First-principles data

4H-SiC with aluminum doping of 10^17.8 cm⁻³ for a growth temperature of 1500 °C and an anion share of 1 | r2SCAN (remark: in holes, at the solubility limit) | log₁₀ of the upper limit on doping in cm⁻³ 19.29